| formula | method | remark | E_c − E_F at the interface [eV] | E_F − E_v at the interface [eV] |
|---|---|---|---|---|
| orthorhombic Nb3B4(001)/cubic RuSi(110) | r2SCAN+rVV10 with HSE06 band edges | this method failed a lab check: a barrier's change between two metals on one substrate | 0.43 | 0.26 |
| Nb3In deposited on CdZnTe2(110) | r2SCAN with HSE06 band edges | this method failed its lab check | 0.58 | 0.90 |